DFT results

* Li3Ce2ZrSe6 (space group C2/m): r2SCAN Bader partial charge averaged over Li sites 0.91 e, Bader partial charge averaged over Ce sites 1.76 e, Bader partial charge averaged over Zr sites 1.86 e, Bader partial charge averaged over Se sites -1.35 e
* Fe$_4$GaGe$_3$ (space group R3, no. 146): r2SCAN Bader partial charge averaged over Fe sites 0.15 e, Bader partial charge averaged over Ga sites 0.13 e, Bader partial charge averaged over Ge sites -0.24 e
* MgAu$_3$Al$_2$ (space group P4/mmm, no. 123): r2SCAN Bader partial charge averaged over Mg sites 1.63 e, Bader partial charge averaged over Au sites -1.77 e, Bader partial charge averaged over Al sites 1.84 e
* GdPtAl (space group Pnma, no. 62): r2SCAN Bader partial charge averaged over Gd sites 1.54 e, Bader partial charge averaged over Pt sites -3.00 e, Bader partial charge averaged over Al sites 1.47 e